Simulation summary

1. NbOs3 [Pm-3m]: hybrid DFT (HSE06) density of states within about 0.2 eV of the Fermi level 0.805 states/eV per atom, mean Fermi velocity 6.218 10⁵ m/s, shear modulus (Hill average) 196.8 GPa, Young's modulus (Hill average) 500.1 GPa, elastic constant C12 258.1 GPa, elastic constant C44 228.4 GPa